- 2×1-reconstructed Si(100) with both atoms of each dimer terminated by one H apiece, dicarbonyl(methylcyclopentadienyl)(nitrosyl)molybdenum adsorbed, 1.18 nm² periodic slab model: rev-vdW-DF2//r2SCAN+rVV10 (remark: not checked against measurements) E_ads of the molecule (negative = bound) -0.53 eV
- the reactant complex of the gas-phase protolysis Pt(CH3)2(cod) + HCOOH → Pt(HCOO)(CH3)(cod) + CH4, singlet; cod: 1,5-cyclooctadiene: ωB97X-D3(BJ) entropy relative to the separated reactants at 298 K and 1 bar -149.4 J/(mol K), Hirshfeld charge of the first reactant fragment 0.04 e
- NH₂/NH-terminated β-Si₃N₄(0001) with 6.0 NH₂ nm⁻² and 6.0 NH nm⁻², surface Si atom (bonded to 3 N, and to N of the adsorbate; 1.4 Å below the adsorbate-free surface's top heavy atom) beside reacted NH (turned into H3N2 (with NH2 from the slab, on Si)), coverage 0.67 × 10¹⁴ cm⁻²: HSE06 ΔSCF on r2SCAN+rVV10 geometries (remark: its lab check passed, but had no case like this; other products may be lower) Si 2p3/2 core-level binding energy (CLBE, from the surface's pre-adsorption vacuum level, aligned to one measured peak) 104.73 eV, Si 2p3/2 BE shift from the substrate signal 0.05 eV
- Si0.5Ge0.5(100)-(2×1), with one Cl on each dimer atom, one impact of a neutral 25 eV Ar atom, incident along the normal, aimed at a point 0.1 Å from the highest atom, which is Cl, on a line that passes 0.10 Å from Cl 2.0 Å above the top and 0.75 Å from Ge at the top, slab at 0 K: r2SCAN molecular dynamics (remark: one trajectory, not a mean) maximum depth d_max of Ar below the topmost host atom (negative above it) -3.18 angstrom, smallest projectile–Cl internuclear distance during the collision 1.57 angstrom, largest kinetic energy acquired by a recoiling Si atom of the target 2.86 eV, largest kinetic energy acquired by a recoiling Ge atom of the target 14.29 eV, largest kinetic energy acquired by a recoiling Cl atom of the target 10.78 eV
- diffusion of the interstitial Al along the Σ3 (112)[1-10] symmetric tilt grain boundary in rock-salt TiN: PBEsol (remark: not checked against measurements; a path might leave an antisite behind) Em along [11-1] 5.60 eV, migration barrier along the easiest direction, referenced to bulk 0.47 eV, migration barrier in the easiest direction minus the bulk's, plus the segregation energy -7.02 eV
- TiAl₃(211) surface [I4/mmm], outer planes as cut: Al/Al/Al/Ti at depths of 0.0/0.4/0.8/1.3 Å, axes: 3.8 × 3.8 × 8.6 Å: RPBE//rev-vdW-DF2 (remark: not checked against measurements) work function 4.15 eV
- the reaction Ta(HCl)(NH2)Cl* → Ta(NH2)Cl* + HCl* on N-terminated ε-TaN(10-11): harmonic transition-state theory on optB88-vdW//rev-vdW-DF2 (remark: the same calculation in rev-vdW-DF2 missed its lab check on barriers; a reactant or product has no intact minimum; further bonds break past the saddle) log10 of the forward rate constant in s⁻¹ at 200 °C 7.1, log10 of the forward rate constant in s⁻¹ at 300 °C 8.0, log10 of the forward rate constant in s⁻¹ at 400 °C 8.7
- Zr₂Al₂O₇ glass, reaction Al-O + NH3 → Al-NH2 + H-O of one molecule with one Al-O bond, at one 1.96 Å bond picked as typical, with the attacked Al bonded to 5 O, and the leaving O to 1 Al and 2 Zr at angles of 102° and 139° to the bond, with the molecule beside it, before it reacts: r2SCAN+rVV10 (remark: a learned potential made the glass; other bonds change too) Al–O distance (attacked atom to leaving atom) 2.11 angstrom, distance between the attacked Al and the N of the molecule 2.21 angstrom, distance d(N–H) between the molecule's N and the H being transferred 1.02 angstrom, O···H distance (leaving atom to transferred atom) 1.89 angstrom
- the reaction H2* → 2 H* on Mo(321) precovered with 7.2 C per nm², 1.11 nm² cell: r2SCAN+rVV10//rev-vdW-DF2 (remark: the same calculation in rev-vdW-DF2 missed its lab check on clean surfaces' barriers; the surface itself rearranges) reaction barrier measured from the adsorbed reactant 0.05 eV, reverse activation energy relative to the separately adsorbed products 0.96 eV, ETS − E(gas-phase reactant) -0.55 eV
- amorphous indium gallium zinc oxide with an atomic ratio of In:Ga:Zn = 1:3:2, O atom (neighbours Ga at 1.86 Å (which has 3 O), Ga at 1.90 Å (4 O), In at 2.10 Å (5 O); 2.29 Å from the defect) at an O vacancy (charge +1; the missing O was bonded to 1 In, 1 Ga and 1 Zn; nearest metals Ga at 1.7 Å, Zn at 2.0 Å, In at 2.5 Å, Ga at 3.1 Å and In at 3.4 Å): HSE06 on r2SCAN geometries (remark: not checked against measurements; a learned potential made the glass; this form is never the stable one in HSE06) ¹⁷O Fermi contact term -64.5 MHz, smallest-magnitude principal value of the ¹⁷O hyperfine tensor -55.5 MHz, ¹⁷O hyperfine coupling Ayy (intermediate-magnitude principal value) -56.1 MHz, largest-magnitude principal value of the ¹⁷O hyperfine tensor -82.0 MHz
- bare Pnma-NiSi(010) (shortest cell edge along b), surface Si atom (bonded to 4 Ni and Si, and to Cl of the adsorbate; 0.1 Å above the adsorbate-free surface's top heavy atom) beside reacted SiMe3Cl (split into C3H9Si (on Si) and Cl (on Si)), coverage 0.89 × 10¹⁴ cm⁻²: r2SCAN+rVV10 (remark: the thin slab distorts; the surface is metastable, as it has a lower form; other products may be lower) length of the shortest silicon–nickel bond 2.26 angstrom, longest Si–Ni bond 2.43 angstrom, Si–Si bond length 2.48 angstrom, substrate–adsorbate bond distance d(Si–Cl) 2.11 angstrom
- P42/nmc-phase Hf₀.₅Zr₀.₅O₂ with 1.56% O-site vacancies left uncompensated, coherent with the (111) plane of the polar phase at 0% biaxial strain, in its own most stable orientation, one SQS supercell (Hf₁₆Zr₁₆O₆₃): r2SCAN+rVV10 (remark: this method missed its lab check) direction-averaged clamped-strain static permittivity 60.5, clamped out-of-plane static dielectric constant, with the fourfold axis tilted about 55° from the normal 66.1, ε_min^S (static, smallest principal value) 17.7, ε2^S (static, ε1^S ≤ ε2^S ≤ ε3^S, principal values) 71.1, ε_max^S (static, largest principal value) 92.7
- the reaction CH3CHO* → CH3CO* + H* on W(110): r2SCAN+rVV10//rev-vdW-DF2 (remark: not checked against measurements) reaction energy with each species adsorbed separately -0.77 eV
- Al(acac) adsorbed on Cu(111), acac: acetylacetonate: optB88-vdW//rev-vdW-DF2 (remark: the same calculation in rev-vdW-DF2 missed its lab check) formation energy (reference phases: Al(s), CH₄(g), H₂O(g), H₂(g)) 2.57 eV
- pristine InP (110) facet, Cl atom (bonded to In of the surface) of reacted Cl2 (split into Cl (on In) and Cl (on P)), coverage 0.68 × 10¹⁴ cm⁻²: PBEsol ΔSCF on r2SCAN+rVV10 geometries (remark: its lab check passed, but had no case like this; other products may be lower) Cl 2p3/2 core-level binding energy (CLBE, from the surface's pre-adsorption vacuum level, aligned to one measured peak) 202.57 eV
- amorphous sp²-bonded BN, one Xe atom, at one cell's lowest site, centred 3.12 Å from the nearest atom of the undisturbed glass, closest contact Xe to B 3.16 Å: PBE0-D3(BJ) on r2SCAN+rVV10 geometries (remark: not checked against measurements; the glass is a bond-switching model) solution energy E_sol (gas-phase reference, negative = bound) -0.16 eV
- wurtzite Al0.75Sc0.25N with Y on 8.33% of the cation sites, (0001) film at +2% biaxial strain, one quasi-random Al32Sc12Y4N48 cell: r²SCAN (remark: not checked against measurements) κ⊥ (static, perpendicular to c, fixed strain) 10.08, c-axis static dielectric constant, strain-clamped 14.86
- organosilicate glass (SiCOH) with CH2 as a quarter of its bridges (modelled as Si32C16O48H32), one CO2 molecule, at one cell's bottleneck, in a ring of 8 Si and 8 O atoms, centred 2.13 Å from the nearest atom of the undisturbed glass, closest contact O to H 2.10 Å: transition-state theory on r2SCAN+rVV10 (remark: not checked against measurements; the glass is a bond-switching model; may hold only below about 10^4 Pa; uncertain by an order of magnitude or more; a real film may be far more permeable) log10 permeability coefficient (mol m⁻¹ s⁻¹ Pa⁻¹) for that cell at 25 °C, dilute gas -17.3
- Si₂Ge≡Ge• centre near the SiO₂/relaxed Si₀.₅Ge₀.₅(001) interface, 0.5 Å into the Si0.5Ge0.5 from interface 2, total charge 0, reaction: Ge• + H2 → Ge-H + H: LC-ωPBE (remark: one path at one site in one model; the released atom ends up bonded, not free; the reactants have a lower arrangement; the same calculation in HSE06 missed its lab check) activation barrier in the forward direction 0.57 eV, reaction energy, ΔE -0.91 eV
- CH₃ adsorbed on CH₃-covered Rh(111) (initial coverage 7.9 per nm²), periodic surface cell of 1.01 square nanometres: RPBE//rev-vdW-DF2 (remark: the same calculation in rev-vdW-DF2 missed its lab check on clean surfaces; the layer rearranges into a higher form than its reference, and a lower one may exist; the search may have missed a lower arrangement of the layer) E_ads (negative if bound) -0.41 eV, E_ads − E_ads(clean surface), positive if weaker 1.00 eV
- pristine RuAl (110) facet, surface Ru atom (bonded to 6 Al and 4 Ru, and to O of the adsorbate; 0.1 Å above the adsorbate-free surface's top heavy atom) beside intact adsorbed iPrOH, coverage 1.00 × 10¹⁴ cm⁻²: PBEsol ΔSCF on r2SCAN+rVV10 geometries (remark: its lab check passed, but had no case like this) Ru 3d5/2 BE shift from the substrate signal 0.13 eV
- bare Ru(0001), reaction Hf(NMe2)4 → Hf(NMe2)3* + NMe2* (Hf(NMe2)4 = tetrakis(dimethylamido)hafnium) at a full inhibitor layer of C6H6 (bound by C6H6 → C6H6*; 2.5 per nm²), less one molecule per cell,, 1.57 nm² cell, gas at 10 Pa: transition-state theory on rev-vdW-DF2//r2SCAN+rVV10 (remark: not checked against measurements; the inhibitors move aside, over an unknown barrier; with estimated vibrations) log10(k/s⁻¹) from the adsorbed state at 250 °C 8.7
- NbN [P-6m2], Al on the Nb site, chemical potentials bounded by the elemental phases or spontaneous vacancy formation, competing compounds not considered: r²SCAN (remark: not checked against measurements) Al impurity formation energy in the Nb-rich limit, referenced to bulk Al 2.76 eV, Al impurity formation energy in the N-rich limit, referenced to bulk Al 0.10 eV
- Ti(N(CH3)2) adsorbed on Si/Ti-terminated Ti5Si3(0001): rev-vdW-DF2 (remark: the program warned about an electronic state) r_max(C–N), adsorbate-internal bonds 1.48 angstrom, length of the C–H bond in the adsorbed state 1.20 angstrom